DFT results

| Compound | Symmetry | System | Method | Remark | Result |
|---|---|---|---|---|---|
| MoP | P6̄m2 | Ti solute, rich limits set by the pure elements or spontaneous vacancies, ignoring other compounds | PBEsol on r2SCAN geometries | the same calculation in r2SCAN missed its lab check; this route is in doubt | equilibrium activation energy Q for diffusion via Mo vacancies in the Mo-rich limit, measured from its lowest-energy site 6.55 eV; activation energy for Mo-vacancy-mediated diffusion at equilibrium under P-rich conditions, referenced to the most stable site 5.03 eV |
| Mo3Al | Pm-3n | dissolved Sb, rich limits set by the pure elements or spontaneous vacancies, ignoring other compounds | optB86b-vdW on r2SCAN geometries | the same calculation in r2SCAN missed its lab check; this route is in doubt | equilibrium activation energy Q for diffusion via Mo vacancies in the Mo-rich limit, measured from its lowest-energy site 7.33 eV; activation energy for Mo-vacancy-mediated diffusion at equilibrium under Al-rich conditions, referenced to the most stable site 5.81 eV |
| MoSi₂ | I4/mmm | Os solute, rich limits set by the pure elements or spontaneous vacancies, ignoring other compounds | PBEsol on r2SCAN geometries | the same calculation in r2SCAN missed its lab check; may not be converged with the cell's size; this route is in doubt | equilibrium activation energy Q for diffusion via Mo vacancies in the Mo-rich limit, measured from its lowest-energy site 9.87 eV; activation energy for Mo-vacancy-mediated diffusion at equilibrium under Si-rich conditions, referenced to the most stable site 8.07 eV |